DFT results

Compound, Symmetry, System, Theory, Remark, ¹⁷O isotropic hyperfine coupling constant [MHz], Uniaxial hyperfine constant b of the oxygen-17 nucleus (A∥ = a + 2b) [MHz], Oxygen-17 quadrupole coupling constant (QCC) [MHz], ∫(ρ↑ − ρ↓) dV over the atom's Voronoi cell [electrons]
alpha-alumina, -, "pair made of C on the Al site and Ca on the Al site, charge -1, spin 1/2, about C1 symmetry, nucleus: O with 1 C at 1.35 Å and 2 Al at 1.89 to 2.08 Å, 1.35 Å from the atom with the most spin", PBEsol on HSE06 geometries, -, -35.9, -12.2, -7.71, 0.069
HfO2, Pca21, "Zr on Hf's site next to interstitial O, charge +1, spin 1/2, about C1 symmetry, nucleus: O with 2 Hf at 2.04 to 2.15 Å and 1 Zr at 2.18 Å, 2.44 Å from the atom with the most spin", PBEsol on HSE06 geometries, this charge is never the stable one; the electron may be partly the host's own, -3.83, -11.3, 0.98, 0.072